DFT results

DFT-r2SCAN predicts that the (40-1) surface plane of thorium tantalum oxide (ThTa2O7) (C2/m) has a specific surface energy of 0.97 J m⁻². DFT-r2SCAN gives the A15 Nb3Bi(211) surface a specific surface energy of 1.82 J m⁻². DFT-r2SCAN predicts that the (001) surface of ErRh2Si2 (I4/mmm) has a specific surface energy of 1.72 J m⁻². DFT-r2SCAN gives the Cu2CdSnTeS3(100) surface (Cm) (remark: may be polar) a specific surface energy of 0.40 J m⁻². DFT-r2SCAN gives the intermetallic Fe5Ir(101) surface (Cmmm) a specific surface energy of 2.65 J m⁻². DFT-r2SCAN predicts that the (100) surface plane of gallium aluminum antimonide (GaAl4Sb5) (I-4) has a specific surface energy of 0.72 J m⁻². r²SCAN+rVV10 predicts that the BeCdGe2As4(102) surface (I-42m) has a specific surface energy of 0.78 J m⁻². r²SCAN+rVV10 predicts that the (01-12) surface plane of calcium scandium oxide (Ca2ScO3) (P-3m1) has a specific surface energy of 0.92 J m⁻². r²SCAN+rVV10 predicts that the (001) surface of BaCaSn (Pnma) has a specific surface energy of 0.70 J m⁻². r²SCAN+rVV10 gives the intermetallic Mn3Fe(001) surface (Pmmm) a specific surface energy of 2.03 J m⁻². DFT-r2SCAN gives the (011) surface of CaBiTaO5 (Pbca) (remark: perhaps lowered by a distortion) a specific surface energy of 0.89 J m⁻². DFT-r2SCAN predicts that the intermetallic Y3Au4Ga7(20-1) surface (C2/m) has a specific surface energy of 1.13 J m⁻². DFT-r2SCAN predicts that the SmMoO4F(10-2) surface (P2_1/c) has a specific surface energy of 0.44 J m⁻². DFT-r2SCAN predicts that the InAsSe(001) surface (Pnma) has a specific surface energy of 0.07 J m⁻². r²SCAN+rVV10 predicts that the (110) surface plane of silver cadmium indium selenide (AgCd2InSe4) (I-42m) has a specific surface energy of 0.47 J m⁻². DFT-r2SCAN gives the (010) surface plane of titanium nitride (Ti4N) (Cmmm) a specific surface energy of 2.21 J m⁻². r²SCAN+rVV10 predicts that the intermetallic Mg4ZnIn3(103) surface (P4/mmm) has a specific surface energy of 0.73 J m⁻². DFT-r2SCAN predicts that the (110) surface of γ-TiAl (P4/mmm) has a specific surface energy of 1.69 J m⁻². DFT-r2SCAN gives the B4C(201) surface (Cm) (remark: may be polar) a specific surface energy of 3.62 J m⁻². DFT-PBEsol predicts that the (116) surface plane of lanthanum niobium germanide (LaNb2Ge2) (I4/mmm) has a specific surface energy of 1.75 J m⁻². DFT-r2SCAN predicts that the (01-12) surface plane of strontium niobium oxide (Sr5Nb4O15) (P-3m1) has a specific surface energy of 1.04 J m⁻². r²SCAN+rVV10 gives the (111) surface of Sb3Te (Cmcm) (remark: perhaps lowered by a distortion) a specific surface energy of 0.36 J m⁻². DFT-r2SCAN predicts that the (100) surface of filled skutterudite CaOs4Sb12 (Im-3) has a specific surface energy of 0.85 J m⁻². r²SCAN+rVV10 predicts that the Zr3GeO8(110) surface (I-42m) has a specific surface energy of 1.83 J m⁻². r²SCAN+rVV10 predicts that the (310) surface of Mg2CdSe3 (Cmc21) has a specific surface energy of 0.53 J m⁻². DFT-r2SCAN gives the intermetallic Pd3Ag6Au2(021) surface (P-1) a specific surface energy of 1.08 J m⁻². DFT-r2SCAN predicts that the intermetallic Ca2Au3Ga2(112) surface (Cmcm) has a specific surface energy of 0.75 J m⁻². r²SCAN+rVV10 predicts that the Ta2NbSe2S4(001) surface (Cm) has a specific surface energy of 0.18 J m⁻². r²SCAN+rVV10 predicts that the (110) surface plane of strontium bismuth oxide (Sr6Bi3O) (Cmc2_1) has a specific surface energy of 0.54 J m⁻². r²SCAN+rVV10 gives the (100) surface plane of lead aluminum bromide (PbAl2Br8) (C2/m) a specific surface energy of 0.13 J m⁻². DFT-r2SCAN predicts that the (01-11) surface plane of calcium tin oxide (Ca9Sn3O2) (P-3m1) has a specific surface energy of 0.89 J m⁻². DFT-r2SCAN predicts that the (2-10) surface plane of scandium hafnium oxide (Sc4Hf3O12) (P-1) has a specific surface energy of 1.21 J m⁻².